Calculated properties

## tantala (Ta$_{2}$O$_{5}$) [Pmmn]
HSE06 results
theoretical energy gap: 3.8 eV
measured: Ta2O5 (phase not stated): band gap = 4.2 eV (300 K)

## La$_{3}$Te$_{2}$S [P$\bar{3}$m1], under 6 GPa pressure
HISS results
theoretical energy gap: 0.0 eV

## TeSe$_{2}$ [R$\bar{3}$m], uniaxial [1$\bar{1}$00] strain of +0.5%
r2SCANh results
remark: doubtful
theoretical energy gap: 0.5 eV

## InGa$_{4}$P$_{3}$Sb$_{2}$ [R3m], (0001)-plane biaxial strain: +1.5%
r2SCAN50 results
theoretical energy gap: 2.3 eV

## magnesium lead phosphide MgPbP$_{2}$ [I$\bar{4}$2d]
r2SCANh results
theoretical energy gap: 1.2 eV

## In$_{3}$GaS$_{3}$Se$_{3}$ [R3], (0001)-plane biaxial strain: -1%
HSE06 results
theoretical energy gap: 0.4 eV

## indium gallium antimonide In$_{4}$GaSb$_{5}$ [R3m]
HISS results
remark: doubtful
theoretical energy gap: 0.4 eV
measured: Ga0.2In0.8Sb (alloy, F-43m): band gap = 0.23 eV (polycrystal, 300 K, electrical and optical)

## intermetallic YScSn$_{2}$ [Amm2]
HSE06 results
theoretical energy gap: 0.0 eV

## Zr$_{2}$SbS [R3m]
optB86b-vdW results
theoretical energy gap: 0.0 eV

## Cd3ZnSe3Te [Cm], -1.5% uniaxial strain along [100]
DD-RSH-CAM results
theoretical energy gap: 1.8 eV

## HfZr$_{2}$Pt$_{3}$Ni$_{3}$Zn$_{3}$ [Imm2]
HSE06 results
theoretical energy gap: 0.0 eV

## cesium vanadium iodide CsVI$_{6}$ [C2/m]
N12-SX results
theoretical energy gap: 0.0 eV

## Rh2O3(II)-type indium(III) oxide
HLE17 results
theoretical energy gap: 1.8 eV
measured: In2O3 (cubic, Ia-3): band gap = 2.8 eV (direct)

## Sc2AlN3 [P-3m1], -1% biaxial strain in the (0001) plane
HSEsol results
theoretical energy gap: 1.3 eV

## titanium telluride Ti$_{2}$Te$_{3}$ [R$\bar{3}$m]
r²SCAN results
theoretical energy gap: 0.0 eV

## Cs$_{2}$Al$_{2}$As$_{2}$S [C2/m]
HSE06 results
theoretical energy gap: 2.3 eV

## intermetallic HfZnAl$_{2}$ [I4/mmm], fixed TaZnAl$_{2}$ cell
r²SCAN results
theoretical energy gap: 0.0 eV

## Cd3HgZn2Se6 [Cm]
HSE06 results
theoretical energy gap: 1.3 eV

## tantalum cobalt silicide TaCoSi [F$\bar{4}$3m]
MS2 results
theoretical energy gap: 1.3 eV

## MoNiCu2 [P4mm]
HISS results
theoretical energy gap: 0.0 eV

## intermetallic TiLi [P4/nmm]
HISS results
theoretical energy gap: 0.0 eV

## Hg2Mg4SeTe5 [P3m1], -0.8% uniaxial strain along [11-20]
HSE06 results
theoretical energy gap: 0.7 eV

## rubidium indium iodide Rb$_{3}$InI$_{4}$ [Cmmm]
PBEsol results
theoretical energy gap: 2.8 eV

## manganese gallium germanide MnGaGe [P4/nmm], -2.4% strain along the [100] axis, no transverse cell relaxation
PBEsol results
theoretical energy gap: 0.0 eV